Calculated properties

Within r2SCAN+U, NiPdGaF₆ in C2/c, no. 15 is found to have an averaged Ni self-IFC of 239 N/m, an averaged Pd self-IFC of 87 N/m, an averaged Ga self-IFC of 360 N/m and an averaged F self-IFC of 131 N/m. Within r²SCAN, SrNb₂O₃(PO₄)₂ in R3̄m, no. 166 (remark: has imaginary modes; without LO-TO splitting) is found to have an ω_max(Γ) of 1199 1/cm.